crystal	case	theory	remark	thermodynamically stable charge state with E<sub>F</sub> at the valence band maximum of amorphous InGaZnO<sub>4</sub> [e]	thermodynamically stable charge state for E<sub>F</sub> at the a-InGaZnO<sub>4</sub> CBM [e]
Ga_Si point defect close to the interface of amorphous SiO<sub>2</sub> on amorphous InGaZnO<sub>4</sub>	interface 2, depth 0.3 Å into a-SiO<sub>2</sub>, 4 oxygen neighbors	HISS	one site in one model; shallow levels aren't counted	1	-1